First-principles data

Calculations on a perovskite cell of 8 SrTiO<sub>3</sub> units with 4 of its strontium atoms replaced by barium (one quasi-random cell, (001) film at -2% biaxial strain, space group P42mc, pseudocubic axes a ≤ b) with LDA (remark: the same calculation in PBEsol on the r2SCAN+rVV10 structure missed its lab check; for one orientation of the dopants) yield an optical dielectric constant along the a axis of 6.33, a high-frequency dielectric constant along b of 6.33 and an optical-frequency dielectric constant for E ∥ c of 5.61.
Calculations on perovskite SrTiO3 with 7 Sn for Ti in 8 formula units (one quasi-random cell, stress-free, space group P-1, pseudocubic axes a ≤ b ≤ c) with PBEsol on r²SCAN+rVV10 geometries (remark: this method missed its lab check) yield an optical dielectric constant along the a axis of 4.54, a high-frequency dielectric constant along b of 4.55 and an optical-frequency dielectric constant for E ∥ c of 4.55.
With LDA, we obtain for rutile TiO2 with 1 In for Ti and 1 P for Ti in 8 formula units (lowest arrangement found, stress-free, space group Cm, the ideal rutile cell's axes a ≤ b) (remark: the same calculation in PBEsol on the r2SCAN+rVV10 structure missed its lab check) an optical dielectric constant along the a axis of 6.08, a high-frequency dielectric constant along b of 6.08 and an optical-frequency dielectric constant for E ∥ c of 7.35.
Calculations on an anatase cell of 16 TiO<sub>2</sub> units in which lanthanum replaces 1 of the titanium atoms and fluorine replaces 1 of the oxygen atoms (lowest-energy configuration found, zero stress, space group Pm, axes of the ideal anatase cell with a ≤ b) with PBEsol on r²SCAN+rVV10 geometries (remark: this method missed its lab check) yield an optical dielectric constant along the a axis of 6.42, a high-frequency dielectric constant along b of 6.20 and an optical-frequency dielectric constant for E ∥ c of 5.85.
Calculations on neodymium-doped TiO<sub>2</sub> anatase (2 Nd in place of titanium and 1 vacant oxygen site in 8 formula units) (lowest-energy configuration found, zero stress, space group P1, axes of the ideal anatase cell with a ≤ b) with GGA-PBEsol (remark: the same calculation in PBEsol on the r2SCAN+rVV10 structure missed its lab check; the anatase cell is probably only metastable; the anatase cell is partly reconstructed) yield an optical dielectric constant along the a axis of 5.18, a high-frequency dielectric constant along b of 4.78 and an optical-frequency dielectric constant for E ∥ c of 4.92.
With LDA, we obtain for a rutile TiO<sub>2</sub> supercell (8 formula units) with 1 Si substituting for Ti (coherent (110) epitaxy on SnO<sub>2</sub>, film space group P1, axes as in ideal rutile, chosen so that a ≤ b) (remark: the same calculation in PBEsol on the r2SCAN+rVV10 structure missed its lab check; for one orientation of the dopants) an optical dielectric constant along the a axis of 6.01, a high-frequency dielectric constant along b of 5.93 and an optical-frequency dielectric constant for E ∥ c of 6.44.
Calculations on SrTiO<sub>3</sub> perovskite (P1 phase, (111) thin film with -1% in-plane biaxial strain, axes a<sub>pc</sub> ≤ b<sub>pc</sub> ≤ c<sub>pc</sub>) with GGA-PBEsol (remark: the same calculation in PBEsol on the r2SCAN+rVV10 structure missed its lab check; its symmetry isn't settled) yield an optical dielectric constant along the a axis of 6.24, a high-frequency dielectric constant along b of 6.24 and an optical-frequency dielectric constant for E ∥ c of 6.29.
With PBEsol on r²SCAN+rVV10 geometries, we obtain for (Al + Ta)-doped rutile TiO<sub>2</sub> (8-f.u. cell, Ti sites substituted with 1 Al and 1 Ta) (lowest-energy configuration found, (001) film under -2% biaxial strain, space group Cm, ideal rutile axes with a ≤ b) (remark: this method missed its lab check) an optical dielectric constant along the a axis of 6.71, a high-frequency dielectric constant along b of 6.71 and an optical-frequency dielectric constant for E ∥ c of 7.49.